isolated neutral Si–Hf atom pair, lowest state found, V(r)/(Z_1Z_2e²/4πε_0r) by scalar-relativistic r2SCAN (remark: not checked against measurements) => screening function (0.6 Å apart) 0.0323, screening function (0.7 Å apart) 0.0221, screening function (0.8 Å apart) 0.0158
Mn at the Σ11 STGB (boundary plane (113), tilt axis [1-10]) in fcc Rh, on Rh sites, solute coverage 8.35 atoms/nm² by r2SCAN + Landauer transport (remark: this method missed its lab check on pure metals' clean boundaries; what a magnetic solute adds depends strongly on the functional; may not be converged) => specific resistance of one spin channel alone (spin up) 0.675 fΩ m², specific resistance of one spin channel alone (spin down) 1.58 fΩ m²